Ti₂VIr₂CoAl₂ [#115], P-4m2 order with 100% unlike pairs by PBEsol+DMFT => largest lasting moment of a d shell in the paramagnet 2.400 μB, largest instantaneous moment of a d shell 2.804 μB
Mn6GaGe [P-6m2] by HSE06 => volume 16.6 Å³ per atom
Nb₂Se [#129], +2% biaxial strain in the (001) plane, other dimensions held by rVV10 => computed band gap 0.00 eV
Nb₈Cd [#139] by r²SCAN => volume 18.3 Å³ per atom
TiMo₃As₈ [#6] by r²SCAN => formation energy -0.21 eV per atom
ZrTi₂MoN₄ [#160], -1% biaxial strain in the (0001) plane by PET-MAD-S 1.6 (machine-learned potential) => volume 10.2 Å³ per atom
Ge₃Si₄C₃ [#160], +3% uniaxial strain along [11-20] by PET-OMAD-S (machine-learned potential) => energy relative to the unstrained cell 6.056 meV/atom, uniaxial stress, positive in tension 4.504 GPa
ScPb₂TaO₆ [#127], -3% uniaxial strain along [100] by PBEsol => volume 13.1 Å³ per atom